Computed values

| Crystal | System | Method | Remark | Adsorption energy of the intact molecule, negative when bound [eV] |
|---|---|---|---|---|
| amorphous SiO2 with 4.1 OH per nm² | dichlorobis(cyclopentadienyl)hafnium adsorbed on a full inhibitor layer of acetic acid (bound by AcOH + OH* → C2H3O2* + H2O; 3.4 per nm²), 1.45 nm² cell | ωB97M-V//r2SCAN+rVV10 | not checked against measurements; one patch of a glass that a learned potential made; the slab has a lower form | -1.05 |
| amorphous HfO2 with 6.7 OH per nm² | bis(ethylcyclopentadienyl)ruthenium adsorbed on a full inhibitor layer of 3-hexyne (bound by hexyne + H* → C6H11*; 2.5 per nm²), 1.19 nm² cell | rev-vdW-DF2//r2SCAN+rVV10 | not checked against measurements; one patch of a glass that a learned potential made | -0.66 |
| bare tungsten(110) | (cyclopentadienyl)trimethoxohafnium adsorbed, 1.13 nm² periodic slab model | optB88-vdW//r2SCAN+rVV10 | not checked against measurements | -3.37 |
| amorphous Si3N4 with 4.3 NH2 and 4.3 NH per nm² | dichlorobis(cyclopentadienyl)hafnium adsorbed, 1.16 nm² cell | rev-vdW-DF2//r2SCAN+rVV10 | not checked against measurements; one patch of a glass that a learned potential made; the reference surface relaxed to a lower form; the slab has a lower form | -0.85 |
| Ru(0001) with a (2×2) overlayer of 0.25 ML O in hcp hollow sites | (dimethylamino)trimethylsilane adsorbed, 1.01 nm² periodic slab model | RPBE//r2SCAN+rVV10 | not checked against measurements | 0.75 |
| bare copper(111) | bis(ethylcyclopentadienyl)ruthenium adsorbed on a full inhibitor layer of diethyl sulfide (bound by Et2S → C4H9S* + ½ H2; 2.7 per nm²), 1.48 nm² periodic slab model | rev-vdW-DF2//r2SCAN+rVV10 | not checked against measurements | -0.60 |
| amorphous Al2O3 with 7.2 OH per nm² | bis(cyclopentadienyl)dihydridomolybdenum adsorbed on a full inhibitor layer of acetylacetone (enol) (bound by Hacac + OH* → C5H7O2* + H2O; 3.6 per nm²), less one molecule per cell,, 1.11 nm² cell | r2SCAN+rVV10 | not checked against measurements; one patch of a glass that a learned potential made; the slab has a lower form | -0.66 |
| bare molybdenum(110) | tetrakis(dimethylamido)molybdenum adsorbed on a full inhibitor layer of bis(dimethylamino)dimethylsilane (bound by SiMe2(NMe2)2 → SiC6H17N2* + ½ H2; 2.0 per nm²), less one molecule per cell,, 1.54 nm² periodic slab model | r2SCAN+rVV10 | not checked against measurements; the inhibitors move aside, over an unknown barrier | -1.71 |
| bare TiN(100) | bis(cyclopentadienyl)dihydridomolybdenum adsorbed on a full inhibitor layer of acetic acid (bound by AcOH → C2H3O2* + ½ H2; 5.6 per nm²), 1.78 nm² cell | optB88-vdW//r2SCAN+rVV10 | not checked against measurements | -0.64 |